With r²SCAN, we obtain for tetragonal ScNb2Mn3 in #123 an absorptive part ε_2 of the interband dielectric function averaged from 800 to 2500 nm of 31. With r²SCAN, we obtain for Li6Ru2O7 in P-1 a hull distance of 23 meV/atom, an E_coh per atom of 4.55 eV/atom and a crystal density of 4.25 g/cm^3. Calculations on orthorhombic MnPdSi in #62 with r²SCAN yield a formation energy of -0.52 eV/atom. With r2SCAN+rVV10, we obtain for K2SnI4 in Cmmm an energy spacing of the two uppermost valence bands of 0.91 eV. Calculations on TiSnCl6 in C2/m with HSE06 yield a theoretical min. direct gap of 1.74 eV, a theoretical band gap with SOC of 1.68 eV and a theoretical direct band gap with SOC of 1.73 eV. Calculations on SrGaAsO in P63mc with r²SCAN yield an electron effective mass m* of 0.14 m₀. With r²SCAN, we obtain for YPt6Sn in P4/mmm an Im ε_inter at ħω = 0.5 eV of 22, an Im ε_inter at ħω = 0.75 eV of 27, an Im ε_inter at ħω = 1 eV of 24, an Im ε_inter at ħω = 1.25 eV of 27, an Im ε_inter at ħω = 1.5 eV of 36 and an Im ε_inter at ħω = 2 eV of 28. Calculations on monoclinic Tl2CuS6 in #15 with r2SCAN+rVV10 yield a mean Tl Bader volume of 31.2 Å³, a mean Cu Bader volume of 13.3 Å³ and a mean S Bader volume of 25.7 Å³. With r²SCAN, we obtain for tetragonal CeOs2Si2 in #139 a theoretical energy gap of 0.00 eV. With r2SCAN+U, we obtain for monoclinic YCrO4 (yttrium chromate(V)) in #14 a hole effective mass at 4° from the a axis of 2.1 m₀, a b-axis hole mass m_h,b of 4.1 m₀ and a hole effective mass at 4° from the normal to the ab plane of 11 m₀. Calculations on tetragonal Sc4PtAl3 in #123 with r²SCAN yield a number of electrons in occupied 3d states per Sc atom of 1.9, a DOS-weighted average of E − E_F over occupied Sc 3d states of -2.22 eV, a number of electrons in occupied 5d states per Pt atom of 9.0, a DOS-weighted average of E − E_F over occupied Pt 5d states of -3.92 eV, a number of electrons in occupied 3p states per Al atom of 2.4 and a DOS-weighted average of E − E_F over occupied Al 3p states of -2.78 eV. Calculations on tetragonal Sc5NiPt4 in #123 with r²SCAN yield a density of electronic states at ε_F of 0.57 per eV per atom.